Calculated properties

Cl on Se's site beside a vacancy of Se in the same plane in free-standing monolayer 2H-MoSe2 / rev-vdW-DF2 (remark: a lower bound, as the guest's own compounds aren't counted; not checked against measurements) / ΔE_f, neutral charge state, Mo-rich, Cl supplied by Cl2 gas: 1.07 eV / ΔE_f, neutral charge state, Se-rich, Cl supplied by Cl2 gas: 2.92 eV
the transition state of the gas-phase reaction Ru(cyclo[CHCHCHCHN])(EtCp) + SiF(OSiH3)3 → Ru(cyclo[CHCHCHCHN])F + Si(OSiH3)3(cyclo[C(CH2CH3)CHCHCHCH]), singlet path; second reactant: a molecular model of a fluoride; surface modeled: silica / ωB97X-D3(BJ) / r_Ru–C (breaking bond): 2.15 Å / Mayer bond order of the scissile ruthenium–carbon bond: 2.20 / r_Si–F (breaking bond): 1.79 Å / Mayer bond order of the scissile silicon–fluorine bond: 0.69 / r_Ru–F (forming bond): 2.42 Å / Mayer bond index for the forming Ru-F bond: 0.16